Simulation summary

GGA-PBEsol gives Pb substituting for Cu in SrCuAs (space group P63/mmc) (1 in 8) a substitution energy of 1.69 eV.
HSE predicts that indium incorporated on the thallium sublattice (site 2 of 2) in TlAuSb (space group Pna2$_1$, #33) (on 1 of 8 sublattice sites) has a substitution energy of -0.09 eV.
r²SCAN predicts that Na substituting for K in Cs2KRhF6 (space group Fm-3m) (1 in 4) has a substitution energy of 0.34 eV.
GGA-PBEsol gives indium incorporated on the germanium sublattice in Al$_4$Pt$_3$Sr$_2$Ge (space group P$\bar{4}$m2, #115) (on 1 of 4 sublattice sites) (remark: doubtful) a substitution energy of 0.38 eV.
PET-MAD-S 1.6 (machine-learned potential) gives Bi substituting for Te in Zr2N2Te (space group P63/mmc) (1 in 6) a substitution energy of 1.83 eV.
PET-OMat-S (machine-learned potential) predicts that tungsten incorporated on the platinum sublattice in L12-ordered PtFe$_3$ (on 1 of 8 sublattice sites) has a substitution energy of 1.44 eV.
HSE predicts that hafnium incorporated on the zirconium sublattice in Ga$_3$ZnZr$_2$ (space group R$\bar{3}$m, #166) (on 1 of 8 sublattice sites) has a substitution energy of 0.39 eV.
SevenNet-l3i5 (machine-learned potential) predicts that Pb substituting for Sn (site 2 of 2) in SnGeO4 (space group Pmmm) (1 in 6) has a substitution energy of 3.21 eV.